r²SCAN predicts that an O atom (bonded to 3 In and 1 Zn; 3.22 Å from the defect) at an O vacancy holding one H (charge -1; as H on metal; the missing O was bonded to 2 In and 2 Zn; nearest metals Zn at 1.8 Å, In at 1.9 Å, In at 1.9 Å, Zn at 2.5 Å and Zn at 3.1 Å) in amorphous In-Ga-Zn oxide (In:Ga:Zn = 5:1:6) (remark: such values missed their lab check; a learned potential made the glass; the structure isn't a minimum in HSE06; metals trap two of the electrons, and in HSE06 such forms are almost never as stable as charge +1) has a ¹⁷O C_Q of 2.41 MHz and an EFG asymmetry parameter η of 0.60.
GGA-PBEsol predicts that La,W-codoped polar orthorhombic ZrO2 (Pca2₁) with 6.25% La and 3.12% W on the cation sites (σ = 0, one Zr29La2WO64 SQS supercell, coherent polarization reversal with polar/spacer layer exchange) (remark: the same calculation in r2SCAN+rVV10 missed its lab check; real films switch at far lower fields) has an E_c,int from the path's maximum slope, forward direction of 6.3 MV/cm and an intrinsic coercive field for backward switching, from the steepest slope of the energy path of 7.3 MV/cm.
HSE06 on r2SCAN geometries gives an O atom (bonded to 3 Ga; 2.59 Å from the defect) at interstitial H (charge +1; as a hydroxyl; nearest metals Ga at 2.3 Å, Ga at 2.7 Å, In at 2.7 Å, Ga at 2.8 Å and Ga at 2.9 Å) in amorphous oxide of In and Ga in the atomic ratio 1:2 (remark: such values missed their lab check; a learned potential made the glass; includes a lasting rearrangement of the glass) a ¹⁷O C_Q of 4.43 MHz.
r2SCAN+rVV10 predicts that the etch step (*O)3Si(OH) + HF(g) + HF(g) → (*O)2SiF(OH) + *OH + HF(g) (HF breaking the Si-O back bond, with a second HF as the proton's relay) on amorphous SiO2 terminated by -OSi(CH₃)₃ at 2.1 nm⁻² and -OH at 2.1 nm⁻² (reacting Si initially has O nearest neighbors at 1.60, 1.61, 1.62 and 1.65 Å and loses its bond to the one at 1.60 Å, 1.45 nm² cell) (remark: not checked against measurements; a better way to the gas may need less; one patch of a glass that a learned potential made; one site of one small amorphous model) has an energy required to desorb the volatile reaction product of 0.48 eV.